1. triclinic BiBr5Cs2IIn (P1): DFT-PBEsol (remark: without LO-TO splitting) ω_max(Γ) 144 cm-1
2. monoclinic Ge6SSe2Te3 (C2): DFT-PBEsol (remark: without LO-TO splitting) ω_max(Γ) 222 cm-1